Simulation summary

α-cristobalite SiO2(101) with 4.9 single silanols per nm², band of the B-O stretch of O bonded to B and Si (mixed with the symmetric B-O stretch of OH bonded to B; one mode per cell) at the reacting site before the step B-O-H* + Hf(NMe2)4 → B-O-Hf(NMe2)3* + HNMe2 (earlier: BCl3 binds at O-H and loses Cl as HCl, then H2O replaces the grafted group's Cl with OH, releasing HCl (twice)), 1.6 nm² cell
functional: GGA-PBEsol
remark: not checked against measurements
absolute IR intensity A per cell (E-field perpendicular to the surface): 200 km/mol

otherwise H-passivated (110) surface of Si, band of the Si-H stretch of SiH bonded to Ge and two Si (one mode per cell) at the reacting site after the step SiH2Cl2(g) → SiH2Cl* + Cl* (at two bonded surface atoms (bare Si and bare Ge)), cell area 1.3 nm²
functional: GGA-PBEsol
remark: not checked against measurements; the product may have lower forms; rough, from few k-points
sum of the two in-plane components of the infrared intensity per cell: 58 km/mol

hydroxylated monoclinic HfO2(-111) slab carrying 2.3 bridging and 2.3 terminal OH groups per square nanometer, band of the O-H stretch of hydrogen-bonded OH bonded to two Hf (2 modes per cell) at the reacting site before the step O-H* + Si2Cl6 → O-Si(SiCl3)Cl2* + HCl (SiCl3 = trichlorosilyl), cell area 1.3 nm²
functional: r2SCAN+rVV10
remark: not checked against measurements
absolute IR intensity A per cell (E-field perpendicular to the surface): 75 km/mol